formula, case, method, remark, mean anion–cation relative displacement [angstrom], effective charge of an anion over its travel [e]
As-doped wurtzite AlN (4.17% anion substitution), "zero stress, Al48N46As2 supercell, homogeneous polarization switching via the layered hexagonal phase", r2SCAN+rVV10, -, 1.185, -2.94
wurtzite-structure AlN containing 8.33 at.% magnesium and 8.33 at.% zirconium relative to total cations, "Al40Mg4Zr4N48 SQS (one configuration), (0001) film strained biaxially by 0%, homogeneous +P to -P or reverse switching through the layered hexagonal structure", r2SCAN+rVV10, -, 1.131, -2.98
wurtzite ZnO with Ca on 8.33% of the cation sites, "(0001) film at 0% biaxial strain, one quasi-random Zn44Ca4O48 cell, uniform polarization reversal through the layered hexagonal structure", r2SCAN+rVV10, -, 1.214, -2.00
wurtzite-structure AlN containing 4.17 at.% indium and 4.17 at.% yttrium relative to total cations, "fully relaxed, one Al44In2Y2N48 SQS, uniform switching through the layered hexagonal (P6_3/mmc) structure", r2SCAN+rVV10, -, 1.179, -2.97
wurtzite-structure AlN containing 25 at.% beryllium and 25 at.% silicon relative to total cations, "fully relaxed, one Al24Be12Si12N48 SQS, uniform switching through the layered hexagonal (P6_3/mmc) structure", r2SCAN+rVV10, -, 1.167, -2.96
polar orthorhombic (Pca21) Hf0.5Zr0.5O2 with Y on 12.5% of the cation sites and compensating vacancies on 3.12% of the O sites, "(001) film at +2% biaxial strain, one quasi-random Hf14Zr14Y4O62 cell, uniform polarization reversal with the polar and spacer layers swapping roles", r2SCAN+rVV10, -, 0.408, -1.90
polar Pca2₁ ZrO2 containing Lu on 6.25% of cation sites together with compensating O-site vacancies on 1.56% of O sites, "film orientation (001), biaxial strain 0%, one Zr30Lu2O63 SQS, switching path: uniform, via tetragonal", r2SCAN+rVV10, -, 0.537, -1.97
polar orthorhombic (Pca21) ZrO2 with N on 1.56% of the anion sites and Cl on 1.56% of the anion sites, "stress-free, Zr32O62NCl cell, uniform polarization reversal with oxygen crossing the cation planes, through Pbcm", r2SCAN+rVV10, -, 0.685, -2.01
polar Pca2₁ Hf0.5Zr0.5O2 containing Sr on 3.12% of cation sites together with compensating O-site vacancies on 1.56% of O sites, "(001) epitaxial film, biaxial strain of +3%, alloy modelled by one Zr16Hf15SrO63 SQS, spatially uniform switching where the spacer layers turn polar and the polar layers turn into spacers", r2SCAN+rVV10, -, 0.450, -1.82
polar orthorhombic (Pca21) Hf0.5Zr0.5O2 with Lu on 6.25% of the cation sites and compensating vacancies on 1.56% of the O sites, "(111) film at 0% biaxial strain, one quasi-random Hf15Zr15Lu2O63 cell, uniform polarization reversal with the polar and spacer layers swapping roles", r2SCAN+rVV10, -, 0.539, -1.96
Pca2₁ Hf0.5Zr0.5O2 with 12.5% Gd on cation sites and 6.25% F on anion sites, "unstressed, a single quasi-random Hf14Zr14Gd4O60F4 supercell, uniform P reversal in which polar and spacer layers trade places", r2SCAN+rVV10, -, 0.550, -1.89
polar orthorhombic (Pca21) Hf0.5Zr0.5O2 with Al on 3.12% of the cation sites and P on 3.12% of the cation sites, "zero stress, single Hf15Zr15AlPO64 SQS, homogeneous polarization switching via Pbcm, O ions crossing the cation planes", r2SCAN+rVV10, -, 0.796, -2.01
"polar ZrO2 (Pca2_1, No. 29) with 12.5% overall cation-site Al occupancy built up by successively filling adjacent cation layers parallel to the bc plane and 3.12% of the O positions left empty to compensate", "uniform P → −P switching, polar ↔ spacer layer conversion, unstressed Zr28Al4O62 cell", r2SCAN+rVV10, the polar phase is strongly distorted, 0.381, -1.98
"HfO2:N,H in the polar Pca21 orthorhombic phase, 1.56% N and 1.56% H anion-site substitution", "unstressed, Hf32O62NH simulation cell, uniform polarization switching through a tetragonal intermediate structure", r2SCAN+rVV10, -, 0.567, -1.92
ZrO2 in space group Pca2₁ (No. 29), "-2% biaxially strained (011) film, homogeneous polarization reversal along the T-phase path", r2SCAN+rVV10, -, 0.601, -1.99